Computed values

La2NiAu2 in C2/m
functional: PET-OMat-S (machine-learned potential)
lowest Γ-point phonon frequency excluding acoustic modes (imaginary reported as negative): 35.33 cm-1

V4Pd in Fmmm
functional: PET-OMat-S (machine-learned potential)
lowest Γ-point phonon frequency excluding acoustic modes (imaginary reported as negative): 22.07 cm-1